A F_O center in hexagonal La2O3 (space group P-3m1, trigonal) (on the O site with 6 La neighbours at a mean 2.73 Å, net spin 0 μB at charge +1 and 1 μB at charge 0) was studied in DD-r2SCAN + one-dimensional multiphonon theory with HSE06 coupling (remark: from an extrapolated curve; other routes probably dominate; near or past the s-wave limit, so it only shows fast capture; such values missed their lab check badly, and real capture can be far faster), where its σn(T = 300 K) for direct multiphonon capture of an electron at a defect of charge +1 equals 7.4e-14 cm².

Within PBE0-D3(BJ)//ωB97X-D3(BJ), the gas-phase dissociative ionization e⁻ + As(OH)(OiPr)2 → As(OiPr)2⁺ + OH + 2 e⁻ (remark: not checked against measurements) is found to have a reaction threshold energy from thermochemistry at 0 K of 10.37 eV.

the sublimation 1/2 Ga2(CH2SiMe3)4(OiPr)2(s) → GaC11H29OSi2(g) (CH2SiMe3 has SMILES C[Si](C)(C)[CH2-]) (molecular crystal, space group P-1, 2 formula units per primitive cell, hypothetical packing copied from the In analogue) was studied in r2SCAN-D4//rev-vdW-DF2 (remark: the same calculation in rev-vdW-DF2 missed its lab check on differences between like compounds), where its static energy of sublimation ΔE_sub, phonons and molecular vibrations excluded equals 161.8 kJ mol⁻¹ and its subl. enthalpy (298 K, ΔE_static − 2RT approximation) equals 156.8 kJ mol⁻¹.

A C atom (bonded to 3 H and C; 1.9 Å above the adsorbate-free surface's top heavy atom; one of 2 alike) of intact adsorbed SiH3(NiPr2) on bare β-Si3N4(0001) (coverage 0.67 per nm²) was studied in PBEsol ΔSCF on r2SCAN+rVV10 geometries (remark: its lab check passed, but had no case like this; the surface is metastable, as it has a lower form; at best metastable, as a reacted form is lower), where its C 1s binding energy (referenced to the vacuum level of the adsorbate-free surface, calibrated to one measured line) equals 290.95 eV.

An O atom (neighbours Zn at 1.94 Å (which has 4 O), Zn at 1.96 Å (4 O), Zn at 2.00 Å (4 O), In at 2.20 Å (6 O)) in amorphous oxide of In and Zn in the atomic ratio 1:5 (defect-free, quenched sample 1, 1 eV broadening, energy scale calibrated to ZnO's measured peak) was studied in LAK with a full core hole on r2SCAN geometries (remark: not checked against measurements; a learned potential made the glass), where its oxygen K-edge photoabsorption cross section at peak 1 of 2 equals 1.16 Mb and its O K-edge XANES peak height (absolute cross section, 2nd of 2 peaks) equals 0.33 Mb.

Within HSE06 ΔSCF on r2SCAN geometries, a V_Ga center in cubic GaSb (charge -3, atom: Ga with 4 Sb at 2.63 to 2.68 Å, 4.2 Å from the defect) (remark: such values missed their lab check, which had only other elements; one k-point can split like atoms by about 0.3 eV) is found to have a Ga 2p core-level binding energy shift from the defect-free crystal of -0.69 eV.

A Fe_Al center in rhombohedral perovskite LaAlO3 (in its lowest form at each charge) was studied in DFT-HSE06 (remark: rough, as the host's stress is far from linear; the supercell may bias an open shell's anisotropy; a doubtful electronic state; not checked against measurements), where its change in defect formation energy at -1.5% volumetric strain under hydrostatic deformation, charge state -1, Fermi level at the VBM equals 208 meV, its change in defect formation energy at +1.5% volumetric strain under hydrostatic deformation, charge state -1, Fermi level at the VBM equals -204 meV, its ΔE_form (+2% biaxial strain, (001) plane, q = -1, EF at VBM) equals -640 meV, its formation enthalpy change of the defect in charge state -1 with uniaxial loading along [100] to -1% strain, preferred orientation, Fermi energy at the valence-band edge equals -46 meV and its formation enthalpy change of the defect in charge state -1 with uniaxial loading along [100] to +1% strain, preferred orientation, Fermi energy at the valence-band edge equals -100 meV.

Within DFT-r2SCAN, an In atom (with a share of the trapped electrons; neighbours O at 2.15, 2.16, 2.23 and 2.32 Å; nearest metal Ga at 2.97 Å; 1.83 Å from the defect) at an O vacancy (charge 0; the missing O was bonded to 1 In and 2 Ga; nearest metals Ga at 1.8 Å, In at 1.8 Å, Ga at 2.6 Å, Ga at 3.3 Å and Ga at 3.3 Å) in a-InGaZnO (In:Ga:Zn = 1:4:1) (remark: not checked against measurements; a learned potential made the glass; with the core hole its sign may differ) is found to have an initial-state chemical shift of the In 1s binding energy from its mean in the defect-free film of 0.07 eV and an In 1s binding energy shift without final-state effects, relative to the same atom in the absence of the defect of 0.11 eV.

The band of the rock of CH3 bonded to N (mixed with the antisymmetric N-C stretch of CH3 bonded to N; the 3rd highest in wavenumber of 3 such; 2 modes per cell) at the reacting site before the step NMe2* → NMe* + CH3* (earlier: NMe2 is adsorbed alone) on adsorbate-free Ru(0001) (1.0 nm² cell) was studied in DFT-PBEsol (remark: not checked against measurements), where its per-cell infrared absorption intensity for light polarized normal to the surface equals 0.0 km/mol.

A Si atom (in Cl3Si; bonded to 3 Cl, and to S of the surface) of reacted SiCl4 (split into Cl3Si (on S and Zn) and Cl (on Zn)) on bare zinc-blende ZnS(110) (coverage 0.82 per nm²) was studied in HSE06 ΔSCF on r2SCAN+rVV10 geometries (remark: not checked against measurements; other products may be lower), where its ΔBE(Si 2p3/2) vs. gas-phase SiCl4 (reference Si bonded to 4 Cl) equals -2.12 eV.

Dissolved Re in cubic intermetallic RuTi (space group Pm-3m, cubic) (rich limits set by the pure elements or spontaneous vacancies, ignoring other compounds) was studied in PBEsol on r2SCAN geometries (remark: the same calculation in r2SCAN missed its lab check), where its equilibrium activation energy for diffusion by the Ru vacancy mechanism, relative to its most stable site (Ru-rich limit) equals 7.17 eV and its Q (V_Ru mechanism, equilibrium, Ti-rich, from the most stable site) equals 5.66 eV.

A Bi_Sn center in tetragonal rutile SnO2 (in its lowest form at each charge) was studied in DD-r2SCAN (remark: not checked against measurements), where its lowest of the three principal elastic dipole components, charge +1, Fermi level pinned to the VBM (positive = lattice dilation) equals 1.3 eV, its middle eigenvalue of the elastic dipole tensor, charge state +1, EF at the valence band maximum (positive for lattice expansion) equals 4.9 eV and its largest principal value of the elastic dipole tensor in charge state +1 with the Fermi level at the VBM (positive for lattice expansion) equals 5.9 eV.

An In atom (bonded to 6 O; to 5 O without the defect; 3.78 Å from the defect) at an O vacancy (charge 0; the missing O was bonded to 3 In; nearest metals In at 1.5 Å, In at 1.9 Å, In at 2.7 Å, In at 2.8 Å and Zn at 2.9 Å) in amorphous oxide of In and Zn in the atomic ratio 5:1 was studied in DFT-r2SCAN (remark: such values missed their lab check, which had only other elements; a learned potential made the glass), where its C_Q(¹¹⁵In) equals 110 MHz and its EFG asymmetry parameter η equals 0.66.

interfacial In at coincident Ru(0001)/low-quartz SiO2(0001) (O-terminated) (one solute atom per 0.82 nm², matched at 13:4 surface cells, rotated by 13.9°, SiO2 strained by -0.9% and -0.9%) was studied in DFT-PBEsol (remark: not checked against measurements; an idealized interface, with no sites tried inside the SiO2), where its segregation energy at the most stable site, relative to a substitutional site in bulk Ru (negative = favorable segregation) equals -1.76 eV.

An ordered monolayer of the alkene C8H8 (C-H* + R-CH=CH2 → C-CH2CH2R*, R = phenyl) on H-capped diamond(111), each top C atom bonded to exactly one H (5.21 molecules per nm², 2 per cell) was studied in BEEF-vdW on rev-vdW-DF2 geometries (remark: not checked against measurements), where its energy change per molecule on reaction of the gas with the uncoated surface (negative if energy is released) equals 0.43 eV.

Within DFT-PBEsol, randomly placed Ti atoms on Ni sites in orthorhombic NiSi (nickel silicide) (space group Pnma, orthorhombic) (3.1 per 100 lattice sites, or 6% of the Ni sites) is found to have a crystal density of 5.92 g cm⁻³ and a volume dilatation referred to a perfect lattice of as many sites (uncertain by no less than 0.5 percentage points) of 2.1 %.